Within AM05, marcasite iron ditelluride (space group Pnnm) is found to have an electronic DOS in a window of about ±0.2 eV centered on the Fermi energy of 0.115 states/eV per atom.
Within AM05, a nanosheet of TaAsCl (uniaxial strain of +3.2% parallel to the shortest primitive vector) (remark: doubtful: the cells may differ in a second way, such as a distortion that only some of them made, so their differences needn't come from the stated change) is found to have a work function φ of 5.06 eV.
C14 Laves phase TiFe2 (space group P63/mmc) (-2.4% biaxial strain in the (0001) plane) was studied in PBEsol, where its calculated energy gap equals 0.00 eV.
ordered Sn₀.₂Si₀.₈C (space group Cm) was studied in PBE, where its hole effective mass (harmonic mean over directions) equals 0.639 m_0.